First-principles data

Calculations on monoclinic RuNdCa2O6 [Pc, #7] with r²SCAN+rVV10 (remark: 4f moments left out) yield a net magnetic moment μ of 0.00 μB per atom.